Task: estimate the r²SCAN+rVV10 result for Pt(MeCp)Me3 adsorbed on Si(110), with one H on each top Si atom (adsorbed as the whole molecule, 0.80 per square nanometre).
Answer: shortest nonbonded distance from adsorbate H to surface H 2.36 Å

Q: What does r²SCAN+rVV10 give for Si2H6 adsorbed on amorphous SiO2 with 4.1 OH per nm² (coverage 0.69 per nm², intact) (remark: one small patch, and a learned potential made the glass; the surface is metastable, as it has a lower form)?
A: The shortest nonbonded distance from adsorbate H to surface H is 1.79 Å, the largest change in Si-H bond length on adsorption is 0.009 Å and the largest change in Si-Si bond length on adsorption is 0.007 Å.

Task: estimate the r²SCAN+rVV10 result for HfCp2Me2 adsorbed on hydroxylated α-Al2O3(0001), with 15.3 bridging OH per nm² (adsorbed as the whole molecule, 0.73 per square nanometre).
Answer: shortest nonbonded distance from adsorbate H to surface H 1.92 Å and largest change in Hf-C bond length on adsorption 0.038 Å